First-principles data

At the r²SCAN level, the (210) surface of B20 NiSi (P213) (no spin) shows a surface formation energy of 1.00 J/m^2.
According to r²SCAN, the (110) facet of potassium lanthanum silver sulfide KLa20Ag3S32 (I-4) has a surface formation energy of 0.62 J/m^2.
At the r2SCAN+rVV10 level, an ordered Hf0.5Zr0.5C(001) slab (P4/mmm) shows a surface formation energy of 2.07 J/m^2.
According to r2SCAN+rVV10, the (101) facet of magnesium mercury chromium sulfide Mg4Hg11CrS16 (I-42m) has a surface formation energy of 0.47 J/m^2.
At the LDA level, the (211) surface of B2 ZrPd (Pm-3m) shows a surface formation energy of 1.75 J/m^2.
According to r²SCAN, a Cu2GeTe2Se(001) slab (Cc) has a surface formation energy of 0.28 J/m^2.
At the r2SCAN+rVV10 level, the (01-12) surface of rhombohedral BiFeO3 (R3c) shows a surface formation energy of 0.90 J/m^2.
According to r²SCAN, the (100) facet of lithium zinc fluoride Li2ZnF4 (P4122) has a surface formation energy of 0.70 J/m^2.
At the r²SCAN level, the (11-3) facet of magnesium cadmium tungsten oxide Mg2CdWO6 (P21) shows a surface formation energy of 1.22 J/m^2.
According to r²SCAN, a RbBSe3(010) slab (P21/c) has a surface formation energy of 0.13 J/m^2.
At the r²SCAN level, the (011) facet of barium magnesium zinc nitride BaMg40Zn7N32 (Imm2) (remark: perhaps lowered by a distortion) shows a surface formation energy of 1.33 J/m^2.
At the r2SCAN+rVV10 level, the (0001) facet of zirconium tin oxide ZrSnO3 (R-3) shows a surface formation energy of 0.12 J/m^2.
According to r²SCAN, the (010) surface of Y15CrO16(O2)8 (Cm) has a surface formation energy of 1.29 J/m^2.
At the r2SCAN+U+rVV10 level, a spinel MnFe2O4(100) slab (Fd-3m) (remark: may be polar) shows a surface formation energy of 1.69 J/m^2.
According to r2SCAN+rVV10, the (10-10) facet of Gd-Au-In compound Gd3Au2In3 (P-62m) has a surface formation energy of 1.29 J/m^2.
According to r2SCAN+rVV10, an AgCu2AsSe4(001) slab (I-42m) has a surface formation energy of 0.47 J/m^2.
At the r2SCAN+rVV10 level, an AgBi24Te23Se24(010) slab (P1) shows a surface formation energy of 0.31 J/m^2.
At the r²SCAN level, a T′-phase La2CuO4(102) slab (remark: may be polar) shows a surface formation energy of 0.99 J/m^2.
At the GGA-PBEsol level, the (111) facet of titanium tungsten silicide Ti2WSi2 (P4/mbm) shows a surface formation energy of 2.51 J/m^2.
At the r2SCAN+rVV10 level, the (201) surface of SrTaO2N (P4/mmm) shows a surface formation energy of 1.35 J/m^2.
According to r²SCAN, the (12-32) facet of Zr-Mn-Ni compound Zr2Mn3Ni (R-3m) has a surface formation energy of 2.05 J/m^2.
According to r2SCAN+rVV10, a zinc-blende GaP(311) slab (remark: may be polar) has a surface formation energy of 1.29 J/m^2. In the lab, GaP (zinc-blende, F-43m) shows a surface energy of 1.9 J/m² ((110) face).
According to r²SCAN, the (021) facet of lanthanum iridium gallium arsenide La8Ir24Ga15As (Cmm2) has a surface formation energy of 1.70 J/m^2.
According to r²SCAN, the (21-31) facet of Sm-Rh-Zn compound Sm2Rh3Zn (R-3m) has a surface formation energy of 1.56 J/m^2.